Relaxed structures from a DFT study of N on P's site at the P core of the 30° Shockley partial in BP (F-43m)

They can include metastable forms and reference structures, such as a clean host or a free molecule. Learned potentials proposed many of the starting structures, and made any amorphous part.

The defect in the dipole's cell (B288NP287, charge -2), relaxed in r2SCAN:
576
Lattice="17.1489 -15.7539 0.7958 16.2748 15.7539 -0.6512 0 0 12.8304" pbc="T T T"
P 10.005 7.531 -0.247
B 11.877 8.185 -0.155
B 23.021 8.239 -0.195
P 13.76 4.894 -0.101
P 19.34 4.92 -0.083
B 15.617 5.554 -0.081
B 21.18 5.591 -0.125
P 15.607 7.521 -0.093
P 21.171 7.555 -0.134
B 17.462 8.177 -0.089
P 17.473 10.142 -0.068
P 11.895 10.163 -0.135
B 13.77 10.806 -0.076
B 19.324 10.795 -0.085
P 17.542 2.29 -0.014
B 13.796 2.922 -0.047
B 19.378 2.955 -0.039
P 13.819 12.774 -0.012
P 19.363 12.759 -0.033
B 15.693 13.43 0.012
P 10.196 -0.406 0.133
P 15.787 -0.334 0.085
B 12.048 0.264 0.089
B 17.617 0.324 0.065
B 21.466 -2.28 0.212
B 10.098 -2.428 0.255
P 23.418 -5.552 0.361
B 25.289 -4.866 0.449
B 8.568 -4.714 0.383
N 8.562 -3.06 0.365
P 25.292 -2.861 0.408
P 6.746 -5.553 0.472
B 4.932 -2.348 0.576
B 27.21 -2.253 0.729
P 5.035 -0.365 0.714
B 3.219 0.316 0.771
P 32.962 -0.337 0.926
B 31.148 0.335 0.971
P 3.378 2.293 0.952
B 5.279 2.927 1.029
P 27.365 -0.281 1.089
P 5.311 4.903 1.1
B 27.598 3.029 1.228
P 27.617 4.972 1.255
B 7.191 5.542 1.253
B 9.069 8.207 1.323
P 9.12 2.218 1.427
P 25.767 2.4 1.411
P 10.956 4.886 1.424
B 23.935 5.622 1.372
P 23.926 7.567 1.376
B 10.982 2.91 1.491
B 22.14 2.974 1.504
P 16.557 4.903 1.531
P 22.107 4.936 1.465
B 12.818 5.553 1.483
B 18.404 5.563 1.521
P 12.812 7.526 1.465
P 18.389 7.523 1.51
B 14.676 8.179 1.506
B 20.234 8.181 1.482
P 14.692 10.148 1.529
P 20.237 10.134 1.501
B 16.554 10.801 1.546
B 20.403 0.335 1.641
P 14.754 2.278 1.579
P 20.316 2.3 1.564
B 16.599 2.94 1.577
P 16.599 12.767 1.604
B 18.458 13.424 1.594
B 16.826 -12.773 1.745
P 13.007 -0.348 1.701
P 18.571 -0.329 1.671
P 24.074 -0.273 1.667
B 9.293 0.282 1.716
B 14.843 0.314 1.673
P 14.968 -13.434 1.753
P 16.869 -10.809 1.805
B 18.731 -10.158 1.823
P 18.745 -8.19 1.847
B 15.034 -7.528 1.841
P 15.015 -5.568 1.83
B 16.861 -4.914 1.82
P 11.213 -2.98 1.824
P 16.813 -2.951 1.773
B 7.748 -2.497 1.808
B 13.061 -2.307 1.762
B 18.659 -2.294 1.771
B 13.185 -10.136 1.852
P 13.188 -8.181 1.869
B 9.486 -7.519 1.942
B 20.609 -7.538 1.888
P 9.473 -5.552 1.946
P 20.6 -5.566 1.871
B 11.315 -4.93 1.887
B 22.461 -4.902 1.93
P 22.428 -2.929 1.863
B 24.281 -2.232 1.922
P 24.354 -8.219 2.029
B 25.761 0.539 1.986
P 26.233 -5.553 2.097
B 5.799 -4.972 2.099
P 5.864 -3.037 2.102
P 7.678 -0.606 2.233
B 28.116 -4.923 2.253
P 28.155 -2.949 2.321
B 5.974 0.271 2.328
B 30.057 -2.313 2.395
P 2.28 -0.342 2.364
B 0.456 0.327 2.412
P 30.241 -0.333 2.559
B 28.463 0.339 2.635
P 6.209 2.236 2.636
P 28.513 2.335 2.775
B 8.124 2.857 2.941
P 8.129 4.858 2.905
B 26.695 5.635 2.874
B 24.839 3.122 2.977
P 24.839 5.025 2.97
B 10.002 5.54 2.993
P 10.004 7.532 2.962
B 23.003 8.188 3.012
P 11.957 2.262 3.139
P 23.055 2.339 3.112
P 13.766 4.901 3.105
P 19.339 4.91 3.124
B 15.621 5.559 3.126
B 21.178 5.574 3.081
P 15.609 7.524 3.113
P 21.161 7.529 3.072
B 11.876 8.186 3.054
B 17.463 8.179 3.118
P 17.475 10.144 3.139
P 11.892 10.165 3.075
B 13.767 10.807 3.135
B 19.327 10.797 3.121
B 23.089 0.358 3.217
P 17.545 2.287 3.191
B 13.807 2.935 3.16
B 19.381 2.948 3.166
P 13.813 12.776 3.201
P 19.378 12.761 3.163
B 15.687 13.43 3.225
P 17.731 -13.442 3.336
P 15.797 -0.334 3.284
P 21.302 -0.315 3.28
B 12.082 0.299 3.303
B 17.632 0.323 3.267
B 14.073 -12.76 3.383
B 19.607 -12.785 3.359
P 14.101 -10.799 3.435
P 19.653 -10.818 3.426
B 15.951 -10.148 3.418
P 15.96 -8.185 3.44
B 17.814 -7.533 3.445
P 17.799 -5.568 3.433
B 14.083 -4.917 3.433
P 14.019 -2.958 3.378
P 19.608 -2.949 3.4
B 15.864 -2.298 3.358
B 21.455 -2.279 3.422
P 10.246 -0.359 3.352
B 21.528 -10.174 3.486
P 10.419 -8.173 3.534
P 21.546 -8.197 3.507
B 12.264 -7.529 3.484
P 12.247 -5.578 3.475
B 19.652 -4.914 3.454
P 8.549 -3.051 3.53
B 10.342 -2.331 3.45
B 23.417 -7.542 3.599
P 23.42 -5.552 3.567
B 8.579 -4.984 3.603
P 25.304 -2.873 3.609
P 6.728 -5.619 3.677
B 25.294 -4.872 3.654
B 4.964 -2.34 3.768
B 27.234 -2.264 3.919
P 5.021 -0.357 3.913
B 25.797 0.535 3.873
B 3.21 0.318 3.986
P 27.475 -0.294 4.188
P 32.945 -0.336 4.153
B 31.124 0.334 4.201
P 3.373 2.299 4.161
B 5.271 2.937 4.23
P 5.308 4.911 4.306
B 27.613 3.036 4.403
P 25.791 2.394 4.475
P 27.622 4.976 4.45
B 7.189 5.545 4.461
B 9.068 8.209 4.532
P 9.121 2.218 4.64
P 10.956 4.887 4.632
B 23.933 5.614 4.607
P 23.926 7.554 4.605
B 10.989 2.911 4.699
B 22.135 2.971 4.723
P 16.56 4.905 4.738
P 22.103 4.931 4.682
B 12.821 5.554 4.69
B 18.405 5.562 4.727
P 12.813 7.526 4.672
P 18.388 7.522 4.717
B 14.678 8.179 4.713
B 20.232 8.176 4.689
P 14.694 10.147 4.736
P 20.235 10.13 4.708
P 24.178 -0.267 4.763
P 14.763 2.283 4.785
P 20.311 2.298 4.78
B 16.605 2.942 4.784
B 16.556 10.8 4.753
P 16.605 12.765 4.807
B 18.465 13.425 4.798
P 13.044 -0.344 4.901
P 18.563 -0.33 4.894
B 14.866 0.319 4.878
B 20.386 0.332 4.871
P 14.962 -13.433 4.966
B 16.822 -12.773 4.957
P 16.866 -10.808 5.014
B 18.729 -10.156 5.031
B 15.034 -7.528 5.048
P 15.017 -5.569 5.037
B 16.861 -4.915 5.028
P 11.282 -2.977 5.042
P 16.81 -2.952 4.979
B 13.108 -2.308 4.987
B 18.655 -2.295 4.979
B 9.292 0.272 4.966
B 13.188 -10.135 5.056
P 13.19 -8.182 5.075
P 18.745 -8.188 5.054
B 20.609 -7.536 5.095
P 20.602 -5.563 5.078
B 11.323 -4.938 5.088
B 22.466 -4.897 5.135
P 22.438 -2.92 5.067
B 24.304 -2.224 5.112
P 24.353 -8.216 5.237
B 9.504 -7.567 5.17
P 9.498 -5.633 5.17
B 7.635 -2.446 5.22
P 26.23 -5.55 5.307
B 5.8 -4.981 5.306
P 5.81 -3.038 5.349
B 28.111 -4.917 5.465
P 28.146 -2.939 5.538
B 5.918 0.304 5.548
B 30.043 -2.307 5.611
P 7.628 -0.552 5.595
P 2.273 -0.341 5.57
B 0.463 0.329 5.616
P 30.156 -0.322 5.794
P 6.192 2.261 5.849
B 28.312 0.365 5.872
P 28.466 2.345 5.988
B 8.124 2.867 6.149
P 8.128 4.865 6.112
B 26.707 5.604 6.088
B 24.9 2.965 6.177
P 24.873 4.937 6.175
B 10.004 5.543 6.2
P 10.005 7.533 6.168
B 22.997 8.195 6.22
P 11.97 2.271 6.344
P 23.08 2.317 6.315
P 13.77 4.905 6.313
P 19.336 4.911 6.333
B 15.624 5.56 6.334
B 21.172 5.575 6.29
P 15.61 7.525 6.322
P 21.158 7.53 6.281
B 11.877 8.186 6.26
B 17.464 8.178 6.326
P 17.474 10.142 6.348
P 11.895 10.163 6.28
B 13.77 10.806 6.34
B 19.325 10.794 6.331
B 23.222 0.36 6.4
P 17.543 2.288 6.401
B 13.817 2.94 6.367
B 19.376 2.95 6.376
P 13.821 12.774 6.404
P 19.358 12.758 6.383
B 15.697 13.43 6.43
P 17.733 -13.44 6.543
P 15.798 -0.334 6.498
P 21.372 -0.318 6.469
B 12.128 0.308 6.492
B 17.623 0.323 6.48
B 14.051 -12.766 6.595
B 19.605 -12.78 6.568
P 14.092 -10.802 6.645
P 19.653 -10.814 6.634
B 15.946 -10.15 6.627
P 15.958 -8.186 6.649
P 17.8 -5.567 6.641
B 14.088 -4.921 6.642
P 14.042 -2.96 6.597
P 19.61 -2.946 6.606
B 15.876 -2.299 6.574
B 21.464 -2.281 6.627
P 10.327 -0.364 6.555
B 21.527 -10.172 6.695
P 21.545 -8.195 6.715
B 12.266 -7.539 6.693
B 17.813 -7.533 6.654
P 12.25 -5.583 6.683
B 19.655 -4.913 6.662
B 10.364 -2.342 6.652
P 10.426 -8.207 6.753
B 23.416 -7.54 6.807
P 23.418 -5.55 6.776
B 8.585 -5.024 6.793
P 8.576 -3.109 6.785
P 25.292 -2.86 6.823
P 6.725 -5.622 6.885
B 25.289 -4.865 6.865
B 4.923 -2.343 6.994
B 27.21 -2.252 7.145
P 4.966 -0.346 7.126
B 3.173 0.328 7.199
P 32.955 -0.336 7.344
B 31.143 0.335 7.387
P 3.365 2.305 7.372
B 5.268 2.943 7.448
P 27.365 -0.28 7.505
P 5.306 4.914 7.517
B 27.598 3.029 7.647
P 27.617 4.973 7.677
B 7.189 5.547 7.67
B 9.069 8.209 7.738
P 9.142 2.23 7.842
P 25.766 2.4 7.828
P 10.962 4.894 7.838
B 23.934 5.612 7.789
P 23.926 7.552 7.795
B 11.001 2.922 7.903
B 22.14 2.97 7.921
P 16.56 4.906 7.947
P 22.105 4.929 7.882
B 12.824 5.559 7.897
B 18.405 5.563 7.937
P 12.815 7.53 7.88
P 18.39 7.523 7.926
B 14.679 8.182 7.921
B 20.235 8.178 7.898
P 14.693 10.15 7.945
P 20.24 10.134 7.916
P 14.764 2.284 7.995
P 20.315 2.298 7.981
B 16.605 2.943 7.993
B 16.556 10.802 7.963
P 16.606 12.768 8.024
B 18.468 13.426 8.021
P 7.663 -0.556 8.084
P 13.043 -0.344 8.118
P 18.571 -0.33 8.089
P 24.074 -0.273 8.083
B 9.379 0.283 8.132
B 14.865 0.319 8.09
B 20.402 0.333 8.059
P 14.966 -13.433 8.169
B 16.823 -12.772 8.163
P 16.867 -10.808 8.221
B 18.729 -10.156 8.24
P 15.018 -5.569 8.248
B 16.863 -4.915 8.237
P 16.812 -2.952 8.193
B 13.111 -2.31 8.197
B 18.658 -2.294 8.19
B 13.186 -10.137 8.269
P 13.188 -8.183 8.287
P 18.744 -8.188 8.263
B 15.034 -7.529 8.259
B 20.608 -7.538 8.304
P 20.599 -5.566 8.287
B 11.324 -4.941 8.294
B 22.461 -4.902 8.345
P 11.287 -2.981 8.255
P 22.427 -2.928 8.279
B 24.281 -2.231 8.337
P 24.353 -8.215 8.444
B 9.504 -7.568 8.376
P 9.499 -5.634 8.379
B 7.662 -2.453 8.42
B 25.761 0.539 8.403
P 26.233 -5.552 8.512
B 5.806 -4.975 8.515
P 5.825 -3.029 8.557
B 28.116 -4.922 8.668
P 28.155 -2.949 8.736
B 6.008 0.289 8.713
B 30.058 -2.313 8.811
P 2.265 -0.34 8.79
B 0.446 0.328 8.831
P 30.24 -0.333 8.976
P 6.216 2.249 9.046
B 28.463 0.339 9.053
P 28.512 2.335 9.193
P 8.132 4.862 9.317
B 26.695 5.634 9.306
B 8.132 2.862 9.354
B 24.838 3.122 9.395
P 24.839 5.025 9.391
B 10.005 5.543 9.408
P 10.005 7.534 9.377
B 23.004 8.188 9.428
P 23.055 2.339 9.53
P 13.768 4.904 9.521
P 19.339 4.911 9.54
B 15.623 5.56 9.542
B 21.178 5.574 9.498
P 15.611 7.526 9.529
P 21.162 7.53 9.489
B 11.877 8.188 9.47
B 17.465 8.181 9.534
P 11.893 10.166 9.49
B 19.332 10.801 9.538
B 23.089 0.358 9.634
P 11.963 2.268 9.554
P 17.546 2.288 9.61
B 13.811 2.938 9.576
B 19.381 2.948 9.584
P 17.478 10.146 9.555
B 13.768 10.808 9.551
P 13.814 12.776 9.616
P 19.393 12.765 9.601
B 15.688 13.43 9.642
P 15.798 -0.335 9.709
P 21.302 -0.315 9.697
B 12.095 0.303 9.7
B 17.633 0.323 9.688
P 17.728 -13.441 9.754
B 14.073 -12.76 9.801
B 19.604 -12.781 9.781
P 19.652 -10.816 9.844
B 15.951 -10.148 9.836
P 14.024 -2.959 9.817
P 19.608 -2.949 9.818
B 15.867 -2.298 9.789
B 21.455 -2.279 9.838
P 10.281 -0.366 9.763
P 14.101 -10.799 9.853
B 21.528 -10.174 9.906
P 15.96 -8.185 9.858
P 21.546 -8.196 9.925
B 12.265 -7.53 9.903
B 17.813 -7.533 9.863
P 12.249 -5.578 9.892
P 17.799 -5.568 9.851
B 14.085 -4.918 9.851
B 19.652 -4.914 9.871
B 10.356 -2.338 9.856
P 10.42 -8.175 9.975
B 23.417 -7.541 10.015
P 23.42 -5.552 9.983
B 8.583 -4.989 9.989
P 8.565 -3.058 10.044
P 25.304 -2.873 10.024
P 6.731 -5.619 10.094
B 25.294 -4.871 10.069
B 4.99 -2.335 10.221
B 27.234 -2.264 10.334
P 5.06 -0.352 10.33
B 25.797 0.534 10.29
B 3.227 0.314 10.387
P 27.474 -0.295 10.604
P 32.944 -0.336 10.573
B 31.123 0.334 10.619
P 3.38 2.293 10.575
B 5.282 2.925 10.654
P 5.312 4.903 10.723
B 27.613 3.035 10.823
P 25.791 2.394 10.893
P 27.622 4.975 10.874
B 7.192 5.543 10.876
B 9.069 8.209 10.947
P 9.126 2.216 11.049
P 10.957 4.887 11.047
B 23.934 5.625 11.026
P 23.926 7.569 11.026
B 10.986 2.912 11.112
B 22.136 2.975 11.139
P 22.106 4.937 11.099
B 12.82 5.553 11.105
B 18.404 5.563 11.143
P 12.813 7.526 11.088
P 18.39 7.523 11.133
B 14.677 8.179 11.128
B 20.234 8.181 11.104
P 20.238 10.134 11.123
P 24.179 -0.267 11.18
P 14.756 2.28 11.203
P 20.313 2.3 11.197
B 16.601 2.941 11.201
P 16.558 4.904 11.155
P 14.694 10.147 11.151
B 16.557 10.8 11.168
P 16.605 12.766 11.224
B 18.465 13.425 11.218
P 13.015 -0.349 11.329
P 18.563 -0.329 11.313
B 9.321 0.273 11.336
B 14.848 0.316 11.298
B 20.386 0.334 11.288
P 14.963 -13.434 11.383
B 16.822 -12.774 11.375
P 16.867 -10.809 11.43
B 18.729 -10.156 11.449
B 16.861 -4.914 11.445
P 16.812 -2.951 11.401
B 13.072 -2.308 11.424
B 18.657 -2.294 11.399
P 7.637 -0.624 11.42
B 13.188 -10.133 11.474
P 13.189 -8.18 11.494
P 18.745 -8.188 11.471
B 15.034 -7.528 11.466
B 20.61 -7.536 11.512
P 15.015 -5.568 11.456
P 20.603 -5.563 11.494
B 11.318 -4.932 11.498
P 11.222 -2.982 11.485
P 22.439 -2.92 11.482
B 24.305 -2.225 11.528
B 9.487 -7.519 11.607
P 9.477 -5.556 11.606
B 22.467 -4.897 11.551
P 24.353 -8.218 11.651
P 26.23 -5.551 11.722
B 5.799 -4.972 11.724
P 5.873 -3.038 11.8
B 7.773 -2.506 11.849
B 28.111 -4.917 11.88
P 28.145 -2.939 11.953
B 30.042 -2.308 12.026
P 2.295 -0.342 11.982
B 0.476 0.327 12.029
B 6.016 0.273 11.976
P 30.157 -0.323 12.21
B 28.313 0.363 12.289
P 6.218 2.237 12.264
P 28.468 2.341 12.404
P 8.131 4.859 12.525
B 26.703 5.617 12.504
B 8.127 2.862 12.562
B 24.9 2.969 12.593
P 24.872 4.943 12.591
B 10.003 5.542 12.615
P 23.081 2.319 12.73
B 23.223 0.362 12.815
P 11.94 2.244 12.763
P 21.374 -0.317 12.884
P 17.739 -13.442 12.958
B 14.052 -12.767 13.01
B 19.612 -12.785 12.983
P 19.656 -10.819 13.049
B 15.947 -10.15 13.043
P 14.025 -2.956 13.015
P 19.613 -2.946 13.022
B 15.866 -2.297 12.99
P 14.094 -10.802 13.061
B 21.531 -10.178 13.111
P 15.959 -8.186 13.065
P 21.547 -8.199 13.131
B 12.261 -7.53 13.109
B 17.814 -7.533 13.07
P 12.24 -5.574 13.1
P 17.8 -5.567 13.057
B 14.08 -4.917 13.058
B 19.655 -4.912 13.077
P 10.418 -8.186 13.171
B 23.417 -7.542 13.222
